Computed values

## copper zinc silicon selenide (Cu2ZnSiSe4) in Pc
DFT-r2SCAN results
electronic permittivity: 8.05